{"formula": "BCl3 adsorbed on amorphous InGaZnO4 with 6.9 OH per nm²", "case": "coverage 0.86 per nm², intact", "xc": "RPBE-D3//r²SCAN+rVV10", "remark": "not checked against measurements; one small patch, and a learned potential made the glass; the surface is metastable, as it has a lower form; a bond of the surface opens", "adsorption energy (negative if bound) [eV]": -1.89}
{"formula": "α-cristobalite SiO₂(101) slab with single (Q3) silanols at a coverage of 4.9 nm⁻²", "case": "S atom (in C2H5S; bonded to C, and to Si of the surface; accepting an H bond from O) of the adsorbed product of the step OH* + EtSH → SEt* + H2O, areal coverage of 0.61 per square nanometer", "xc": "HSE06 ΔSCF on r²SCAN+rVV10 geometries", "remark": "not checked against measurements; the product may have lower forms", "core-level S 2p3/2 binding-energy shift (relative to S bonded to H and C in gaseous EtSH) [eV]": -0.64}
{"formula": "m-hafnium dioxide", "case": "aluminum-for-hafnium substitution neighboring a hydrogen interstitial (Al(Hf)–Hᵢ), spin state with total moment 1 μB for defect charge -1 and 0 μB for defect charge -2, metastable form of the defect at charge -1", "xc": "hybrid DFT (HSE06)", "remark": "one charge is never the lowest (negative U); it has rearranged away from the named sites; one vibration describes it poorly; such barriers missed their lab check, and real ones can be far lower", "classical capture barrier from the configuration-coordinate curves (electron capture at charge -1) [eV]": 0.20, "Marcus capture barrier (electron capture at charge -1) [eV]": 0.20}
{"formula": "bare Ru(0001)", "case": "HfCl4 adsorbed on a full inhibitor layer of HCOOH (bound by HCOOH → CHO2* + ½ H2; 7.6 per nm²), 1.57 nm² cell", "xc": "transition-state theory on r²SCAN+rVV10", "remark": "not checked against measurements; with estimated vibrations", "Arrhenius activation energy of molecular desorption (250 °C) [eV]": 1.09, "log10 of the prefactor of molecular desorption in s⁻¹ (250 °C)": 17.6, "log10 of the rate constant of molecular desorption in s⁻¹ (150 °C)": 4.5, "log10 of the rate constant of molecular desorption in s⁻¹ (250 °C)": 7.1, "log10 of the rate constant of molecular desorption in s⁻¹ (350 °C)": 8.7}